{"formula": "Ba4Ta6O19", "sg": "I23, #197", "xc": "DFT (r2SCAN)", "shear modulus G [GPa]": 47, "modulus of elasticity in tension [GPa]": 120}
{"formula": "RbBaTaO4", "sg": "P4/nmm, #129", "xc": "DFT (r2SCAN)", "shear modulus G [GPa]": 48, "modulus of elasticity in tension [GPa]": 122}